Calculated properties

| compound | symmetry | case | functional | remark | result |
|---|---|---|---|---|---|
| ZnYSbO | P4/nmm | - | r²SCAN | - | m$_{e}$* 0.89 m0 |
| Zr$_{2}$TeSe$_{3}$ | Pmn2$_{1}$ | - | PET-OMAD-S+D3(BJ) (machine-learned potential) | - | modulus of rigidity (Hill average) 24.46 GPa; modulus of elasticity (Hill average) 60.91 GPa; largest normal-mode wavenumber at the simulation cell's Brillouin-zone center 262.7 cm-1; Poisson's ratio ν$_{H}$ in the Hill approximation 0.245 |
| AlCo$_{4}$RuSi$_{4}$ | Amm2 | - | r²SCAN | doubtful: it includes the strain energy of another functional's geometry | formation energy referenced to the Cmmm phases of RuCo$_{4}$Al$_{5}$ and RuCo$_{4}$Si$_{5}$ -55.30 meV atom⁻¹ |
| Sn$_{8}$IrLa$_{2}$ | Cmmm | - | r²SCAN+SOC | - | density of states within about 0.4 eV of the Fermi energy 0.401 states/eV per atom |
| Mg2MnI6 | P-31m | - | rVV10 | - | magnetic moment 0.6 μB/atom |
| InPt$_{9}$Ta$_{2}$ | P4/mmm | neutral Pt vacancy (site 2 of 4), relative to the pure elements, supercell of 24 atoms | PET-OMat-S (machine-learned potential) | - | E$_{form}$ 2.1 eV |
| WMg$_{3}$O$_{6}$ | R-3 | S-on-O substitution (site 1 of 2), 4.17% S doping | DD-RSH-CAM | - | computed largest E$_{g}$ near the Fermi energy 4.938 eV; computed energy gap between occupied and unoccupied states 4.938 eV |
| CaPb2SnTe4 | P4/mmm | - | GGA-PBEsol | - | computed bandgap 0.6 eV |
| (11-20) InZrSeS surface | R3m | film thickness 5.4 Å | GGA-PBEsol | - | work function 4.2 eV |
| ZnCdMg$_{2}$Te$_{4}$ | Cm | neutral Mg-on-Cd antisite, relative to the pure elements, supercell of 32 atoms | PBEsol+D3(BJ) | doubtful: it includes the strain energy of another functional's geometry | E$_{form}$ -1.1 eV |
| In$_{3}$Al$_{2}$Cu$_{3}$Ni$_{2}$ | Cm | - | MACE-MPA-0 (machine-learned potential) | - | modulus of rigidity (Hill average) 42.87 GPa; modulus of elasticity (Hill average) 112.0 GPa; largest normal-mode wavenumber at the simulation cell's Brillouin-zone center 330.0 cm-1; formation energy referenced to the Cm phases of Ni$_{2}$Cu$_{3}$Al$_{5}$ and Ni$_{2}$Cu$_{3}$In$_{5}$ 29.67 meV atom⁻¹; Poisson's ratio ν$_{H}$ in the Hill approximation 0.306; polycrystalline longitudinal sound velocity 4.529 km s⁻¹ |
| (110) Pd$_{3}$K$_{2}$Se$_{4}$ surface | Fmmm | film thickness 8.2 Å | r²SCAN | - | work function 4.7 eV |
| MgPb3S2Se2 | R-3m | - | AM05 | doubtful: it includes the strain energy of another functional's geometry | enthalpy of formation -0.7 eV/atom |
| (110) Ga$_{2}$PdRu surface | Fm-3m | film thickness 6.4 Å | HSE | doubtful: it includes the strain energy of another functional's geometry | surface formation energy 1.3 J/m^2 |
| Ge$_{4}$SSe$_{3}$ | P2$_{1}$/m | - | sX-LDA | - | computed E$_{g}$ (direct) 1.309 eV |
| Sn$_{4}$Ir$_{4}$In$_{2}$Ba | I-42m | - | GGA-PBEsol | - | average volume per atom 22 Å³/atom |
| La2PtPd | - | (11-20) film, about 8 Å thick ({110} on the underlying cubic axes), with Lu for the outermost La | HSEsol | - | work function 3.7 eV |
| (110) CuAgYLa surface | P4mm | film thickness 5.0 Å | SevenNet-l3i5 (machine-learned potential) | - | surface formation energy 0.5 J/m^2 |
| Pt$_{4}$TiS$_{3}$Se$_{7}$ | P3m1 | I-on-S substitution (site 1 of 3), 1 in every 9 substituted | rev-vdW-DF2 | doubtful: it includes the strain energy of another functional's geometry | ΔE$_{sub}$ 0.8 eV |
| lautite (CuAsS) | - | N-on-S substitution, 1 in every 8 substituted | HSE12 | - | density of states within about 0.4 eV of the Fermi energy 0.116 states/eV per atom |
| CaWO4 | C2/c | Zn substituting for W, 1 in 4 | HSE | - | lattice constant a 5.302 Å; lattice constant c 11.56 Å; average distance from the dopant site to its 4 nearest neighbors 1.954 Å; relative change in mean atomic volume 2.861 % |
| (001) Pt$_{2}$Co surface | Cmcm | film thickness 5.7 Å | LDA | - | density of states within about 0.2 eV of the Fermi energy 1.465 states/eV per atom; DOS spin polarization near E$_{F}$ -38.81 %; highest spin moment of any atom 1.945 μB |
| RhCu$_{2}$Se$_{4}$ | P2/m | neutral Se vacancy (next to 2 Cu, 1 Rh and 1 Se), relative to the pure elements, supercell of 28 atoms | GGA-PBEsol | - | E$_{form}$ 2.2 eV |
| FeKFCl$_{2}$ | P4/mmm | Cs-on-K substitution, 1 in every 6 substituted | HSE12 | doubtful | computed largest E$_{g}$ near the Fermi energy 4.992 eV |